α-quartz SiO2 (P3221), P on Si's site, charge 0, spin 1/2, about C2 symmetry, nucleus: O with 1 P at 1.59 Å and 1 Si at 1.63 Å, 1.59 Å from the atom with the most spin, mean of 2 alike / HSE06 (remark: this charge is never the stable one) / p-orbital spin population in the atom's PAW sphere: 0.017 electrons
amorphous InGaZnO4 of low density (5.53 g/cm³), Ga atom (bonded to 4 O; 3.01 Å from the defect) at interstitial H (charge -1; as a hydroxyl; nearest metals Zn at 2.5 Å, Ga at 2.6 Å, In at 2.7 Å, Zn at 2.8 Å and Ga at 3.0 Å) / r2SCAN (remark: such values missed their lab check; a learned potential made the glass; the structure isn't a minimum in HSE06; metals trap two of the electrons, and in HSE06 such forms are almost never as stable as charge +1; includes a lasting rearrangement of the glass; the sign means little, as η is near 1) / C_Q(⁷¹Ga): -15.8 MHz / quadrupole asymmetry parameter η: 0.99